[transition-state theory on r2SCAN+rVV10] hydroxylated monoclinic ZrO2(-111) with 4.5 bridging OH nm⁻², reaction HfCl4 → HfCl3* + Cl*, A = 1.33 nm², P = 10 Pa (remark: this method missed its lab check on sticking probabilities; an unconfirmed saddle; includes a rearrangement of the surface; the saddle may be that of another motion; with estimated vibrations): lg(A/s⁻¹) for the forward reaction of the adsorbed reactant, T = 250 °C = 13.2, log10 of the rate constant from the adsorbed state in s⁻¹ at 250 °C = -0.4
[r²SCAN] V_O defect in amorphous In-Ga-Zn oxide, In/Ga/Zn = 3/2/1, average over samples (remark: a learned potential made the glass; not checked against measurements; the RPA puts such levels lower in energy): defect level +2/0 below EC (positive = below the CBM), with each charge state at its minimum-energy site = -0.34 eV
[rev-vdW-DF2] Si3H8* + Cl* → SiH3SiH2SiH2* + HCl* on Si-terminated tetragonal MoSi2(112) (remark: this method missed its lab check): barrier height from the separately adsorbed reactants = 1.40 eV
[PBEsol on rescaled r2SCAN geometries] NiAl (Pm-3m), free-standing 0.91 nm diameter [100] nanowire, 16 atoms per repeat, as Al8Ni8 (remark: functionals differ widely on its moments): maximum magnetic moment per atomic site = 0.00 μB
[ωB97X-D3(BJ)] gaseous FeH(CO)4⁻, singlet, anion of: tetracarbonylhydridoiron: widest C–Fe–H angle = 180 degrees
[ωB97X-D3(BJ)] gaseous THF⁺, doublet, cation of: tetrahydrofuran: Hirshfeld q_min(CH2) = 0.12 e, most positive Hirshfeld charge on a single CH2 group = 0.32 e, Hirshfeld charge q(O) = 0.12 e, lowest CH2 group spin population (Hirshfeld) = 0.01, highest spin population of a single CH2 unit from Hirshfeld analysis = 0.17, O Hirshfeld spin population = 0.63
[r²SCAN] amorphous oxide with a metal composition of In:Ga:Zn = 1:2:1, Ga atom (bonded to 4 O; to 5 O without the defect; 3.61 Å from the defect) at interstitial H (charge -1; as H on metal; nearest metals Ga at 1.7 Å, Zn at 1.7 Å, Ga at 2.5 Å, Zn at 2.7 Å and Ga at 3.0 Å) (remark: not checked against measurements; a learned potential made the glass; usually not the lowest form at this charge; includes a lasting rearrangement of the glass; without the cell's charged background, about 0.2 eV higher per unit of positive charge; with the core hole its sign may differ): Ga 1s binding energy shift in the initial-state approximation, relative to the Ga mean in the pristine film = -0.04 eV, Ga 1s binding energy shift in the initial-state approximation, relative to the same atom without the defect = 0.16 eV
[ωB97X-D3(BJ)] gaseous TiF2(NMe2)⁺, singlet, cation of: (dimethylamido)difluorotitanium: zero-point energy = 2.381 eV
[r²SCAN] Ir Σ5 (001) twist GB (fcc) with C, preferred segregation site, areal solute density 1/0.74 nm⁻²: shortest C-Ir distance from the solute = 2.00 Å, net Bader charge of the C solute = -0.59 e, Voronoi cell volume of the C solute = 9.4 Å3
[rev-vdW-DF2] the reaction CH2CHCCH2* → CH2CCHCH* + H* on Rh(111) (remark: this method missed its lab check): activation energy (Ea) relative to the adsorbed reactant state = 0.46 eV
[B3LYP-D4/C-PCM] transition state in the aqueous oxidation of the Ge-H bond of Ge(SiH3)3-H (a cluster model of SiGe) by HO2⁻, 3 further explicit waters, etchant at 1 mol/L, one-step oxidation; at this point: Ge-O forms, H-O forms, Ge-H breaks and O-O breaks: Ge–H_LG distance (LG: leaving group) = 1.676 Å, magnitude of the imaginary wavenumber = 746 1/cm, incipient Ge–O bond length = 2.844 Å, angle between the forming bond and the leaving-group bond = 13 degrees
[r2SCAN on HSE06 geometries] InGaZnO4 (indium gallium zinc oxide) (P2/m, #10), Si–O complex (Si_{Ga}–O_{i}), Ga and Zn ordered in rows, charge 0, spin 1/2, about C1 symmetry, nucleus: Ga with 5 O at 1.83 to 2.16 Å, 3.46 Å from the atom with the most spin (remark: this charge is never the stable one; the isotropic part lacks core polarization; in a test radical the isotropic part was over 25% off the all-electron value): gallium-69 contact hyperfine constant = -48.4 MHz, dipolar hyperfine coupling T(⁶⁹Ga) (A∥ = A_iso + 2T) = 2.82 MHz
[r2SCAN+rVV10] Sb_6 on Si(111):CH3, one CH3 per outermost Si atom, most stable of the structures adsorbed flat: shortest Sb-Sb bond length in the cluster = 2.68 Å, nearest-neighbor distance to a surface H atom = 3.33 Å, sum of the Bader charges of the cluster atoms = 0.01 e, net Hirshfeld spin moment of the cluster = 1.8 μB, metal–support adhesion energy of the whole cluster, with the free cluster held in its adsorbed shape (positive if bound) = 0.77 eV
[CCSD(T)//PBE0-D3(BJ)] gas-phase reaction Li(NEt2) → Li(NHEt) + C2H4 (remark: not checked against measurements): ΔH_rxn at 298 K = 81.2 kJ mol⁻¹
[PBE0-D3(BJ)/SMD//B3LYP-D4 with 12 explicit outer waters] ligand substitution in water (C3H2O4²⁻ + [Cr(H2O)6]³⁺ ⇌ [Cr(C3H2O4)(H2O)4]⁺ + 2 H2O), ligand, in any protonation state: malonate (remark: the same calculation in ωB97M-V/SMD missed its lab check; the method's mean absolute error on like measurements is 2.2 log units): log10 K_assoc at T = 25 °C = 15.3
[r2SCAN+rVV10] zinc- and zirconium-codoped wurtzite AlN, with 16.7% and 16.7% of cation sites occupied, respectively, (0001) film, +2% biaxial strain, one Al32Zn8Zr8N48 SQS: mean Born effective charge of nitrogen at right angles to the c axis = -2.73 e, average Born effective charge of N along the c axis = -2.94 e
[PBEsol + Boltzmann transport with a constant mean free path] MoAs2 (molybdenum diarsenide) (C2/m, #12), r2SCAN-relaxed structure, b < c < a (remark: the same calculation in r2SCAN missed its lab check; a component's sign depends on the scattering that is assumed; so anisotropic that a polycrystal's value can lie far from the mean): 295 K ordinary Hall coeff. (low field, avg. over directions, − for electrons, + for holes) = -3.36 ×10⁻¹⁰ m³/C
[r²SCAN] amorphous oxide with a metal composition of In:Ga:Zn = 1:3:6, Zn atom (bonded to 5 O at 1.98 to 2.34 Å), undefected host, quenched structure no. 2 (remark: such values missed their lab check; a learned potential made the glass): electric quadrupole interaction constant C_Q(⁶⁷Zn) = -25.7 MHz, ηQ = 0.75
[ωB97X-D3(BJ)] the reactant complex of the gas-phase ligand exchange Ir(acac)(CO)2 + AlH3 → IrH(CO)2 + AlH2(acac), singlet; acac: acetylacetonate: molar entropy at 298 K and 1 bar referenced to the isolated reactants = -140.6 J/(mol K), q_Hirshfeld (first reactant fragment) = 0.31 e
[r²SCAN] Mo3Al (Pm-3n, #223), free-standing (100) nanofilm (thickness 0.19 nm), 1 atomic layer, both faces Al/Mo-terminated (remark: this method missed its lab check on elements' work functions; magnetic here, unlike the bulk, perhaps spuriously): workfunction ϕ = 4.09 eV
[r²SCAN] Dy-doped wurtzite AlN with Dy on 16.7% of cation sites, 0 GPa, Al40Dy8N48 quasirandom supercell, single configuration (remark: the same calculation in HSE06 missed its lab check; 4f levels left out): calculated band-gap energy (counting any defect levels) = 3.9 eV
[transition-state theory on optB88-vdW//r2SCAN+rVV10] amorphous TiO2 with 4.1×10¹⁴ OH/cm², HfCl4 adsorbed, A = 1.46 nm², P = 10 Pa (remark: not checked against measurements; one patch of a glass that a learned potential made): log10 of the equilibrium fractional coverage by the intact molecule at 250 °C, ignoring reactions = 0.0
[B2GP-PLYP-D3(BJ)//ωB97X-D3(BJ)] gaseous Nb(OEt)2, name: diethoxoniobium (remark: not checked against measurements): vertical ionisation energy (VIE) = 6.64 eV, adiabatic ionization energy (AIE) = 6.43 eV
[rev-vdW-DF2] N adlayer on γ-TiAl (110), Al termination, in-plane cell area 1.37 nm² (remark: not checked against measurements; lies above a mixture of thinner and denser layers in rev-vdW-DF2): average formation energy per adsorbate with respect to N2 gas, 4.4 adsorbates/nm² = -1.80 eV
[rev-vdW-DF2] Ru(dmpd)2 adsorbed on Ru(10-15), dmpd: 2,4-dimethylpentadienyl (remark: some starts fell apart, so it may be short-lived): shortest Ru-Ru bond length at the adsorbate/surface interface = 2.56 Å, shortest C–Ru bond length between adsorbate and surface = 2.14 Å, shortest H–Ru bond length between adsorbate and surface = 1.83 Å, maximum Ru–C bond distance in the adsorbate = 2.49 Å, maximum C–H bond distance in the adsorbate = 1.18 Å, maximum C-C bond length within the adsorbate = 1.52 Å
[HSE] tetragonal (P42/nmc) ZrO2 with Y on 12.5% of the cation sites and Mo on 6.25% of the cation sites, stress-free, one quasi-random Zr26Y4Mo2O64 cell (remark: the same calculation in r2SCAN+rVV10 missed its lab check; the tetragonal cell is distorted, and is tetragonal only on average): average low-frequency dielectric constant at constant strain = 35.3, lowest principal static κ at fixed strain = 23.2, middle principal static relative permittivity at fixed strain = 37.3, largest principal static dielectric constant at fixed strain = 45.4
[ωB97M-V/SMD//B3LYP-D4] the first transition state in the aqueous cleavage of the Si-C bond of Si(OH)3-CH2NH2 (a cluster model of a low-k film, as made or after a plasma) by OH⁻, 3 further explicit waters, etchant at 1 mol/L, associative path; at this point: Si-O forms: WBI of the Si–C bond to the leaving group = 0.68, IAO-derived charge of the silicon center = 1.75 e, net atomic charge of the leaving C from IAO population analysis = -0.58 e, Si-O Wiberg bond order (forming bond) = 0.26
[detailed balance with unit sticking on rev-vdW-DF2] CH3NH2 adsorbed on Si-terminated PtSi(011) (axes b < a < c) (remark: this method missed its lab check on binding energies): log₁₀ of the desorption rate coefficient in s⁻¹ at 200 °C = 1.8, log₁₀ of the desorption rate coefficient in s⁻¹ at 300 °C = 4.3, log₁₀ of the desorption rate coefficient in s⁻¹ at 400 °C = 6.1
[ωB97M-V//ωB97X-D3(BJ)] gas-phase dissociation PCl2(NEtMe)⁺ → PCl2 + NEtMe⁺ (rearranged) (remark: not checked against measurements; the ion is at best metastable): D(0 K) = -0.24 eV
[optB88-vdW//r2SCAN+rVV10] bare (110) face of tungsten, Mo(CO)6 adsorbed on a full inhibitor layer of 1,3-dimethylimidazol-2-ylidene (bound by IMe → C5H7N2* + ½ H2; 3.4 per nm²), A = 1.48 nm² per cell (remark: not checked against measurements): molecular adsorption energy (negative if bound) = -0.69 eV
[r2SCAN+rVV10] SiCl4/RuAl(110), clean surface, not dissociated, surface concentration 1.00E14 cm-2 (remark: at best metastable, as a reacted form is lower in r2SCAN+rVV10): surface distortion energy = 0.07 eV, energy cost of distorting the adsorbate from its free geometry to its adsorbed geometry = 0.02 eV, interaction energy between the deformed adsorbate and the deformed surface = -0.96 eV, nonlocal dispersion component of E_ads = -0.45 eV, ΔE_ZPE on adsorption = 0.01 eV, largest harmonic wavenumber of the adsorbed species = 616 1/cm
[r2SCAN-D4//ωB97X-D3(BJ)] gas-phase dissociation GeMe(vinyl) → GeMe + C2H3 (remark: not checked against measurements): bond dissociation energy D_0 = 2.99 eV